First-principles data

YRu2CP (Cmcm), (100) surface, 3.7 Å film | DFT (PBEsol) | surface energy 2.07 J/m2
(0 0 1)-oriented ZrCuSi surface (Pnma), 14.4-Å-thick slab | r2SCAN meta-GGA | surface energy 2.39 J/m2
(1 0 0)-oriented RhPt8Pd2 surface (C2/m), 20.3-Å-thick slab | SevenNet-l3i5 (machine-learned potential) | surface energy 1.36 J/m2
(11-20)-oriented Sc3HfC2S2 surface (P3m1), 8.5-Å-thick slab | r²SCAN+D3(BJ)+SOC (remark: doubtful: it includes the strain energy of another functional's geometry) | surface energy 2.28 J/m2
(0 0 1)-oriented Sr3Si2As4 surface (C2/c), 6.2-Å-thick slab | HSE06 hybrid DFT (remark: doubtful: it includes the strain energy of another functional's geometry) | surface energy 0.43 J/m2
(10-10)-oriented SrIrZn2 surface (P63/mmc), 3.7-Å-thick slab | r²SCAN+D3(BJ) (remark: doubtful: it includes the strain energy of another functional's geometry) | surface energy 1.27 J/m2
(1 0 1)-oriented CaCu4Zn4 surface (I4/m), 3.8-Å-thick slab | DFT-LDA (remark: doubtful: it includes the strain energy of another functional's geometry) | surface energy 1.27 J/m2
(1 0 0)-oriented CaTi2Ir2 surface (I4/mmm), 8.4-Å-thick slab | r²SCAN+SOC (remark: doubtful: it includes the strain energy of another functional's geometry) | surface energy 1.74 J/m2